First-principles data

formula	symmetry	system	method	result
Sc2GeSb2Te7	P-3m1	+2% biaxial strain in the (0001) plane, other dimensions held	rVV10	E(ε) − E(0) 6.733 meV atom⁻¹; average in-plane stress (tensile positive) 1.617 GPa
orthorhombic NbCoMo4	Cmm2	(001) in-plane biaxial strain of +2.4%, no out-of-plane cell relaxation	MS0	DOS within ~0.2 eV of E_F 0.727 states/eV per atom
tetragonal AgBiOSe	P4/nmm	ε_biax = +3% in the (110) plane	HSE06	volume per atom 19.8 A^3/atom
triclinic ordered Mg0.5Cd0.5Se0.5Te0.25S0.25	P1	-	HISS	volume per atom 27.9 A^3/atom
Ga7P5As2	R3m	-	DD-r2SCANH	computed minimum direct band gap 2.027 eV
rhombohedral rubidium hexachlorozirconate (Rb2ZrCl6)	R-3	(11-20) in-plane biaxial strain of +3.6%, no out-of-plane cell relaxation	rVV10	E(ε) − E(0) 8.654 meV atom⁻¹; average in-plane stress (tensile positive) 1.198 GPa
orthorhombic RhSbO4	Cmmm	-	r2SCAN	computed electronic band gap 0.00 eV
trigonal Hf3NbS8	P-3m1	-	r2SCAN+rVV10	lowest ω_opt(Γ) (< 0 if imaginary) 66.54 cm⁻¹